Calculated properties

Q: What does GGA-PBEsol give for BaAuInGa2 in Imm2 (on the lattice of BaZnInGa2)?
A: The room-temperature resistivity is 19.5 μΩ-cm.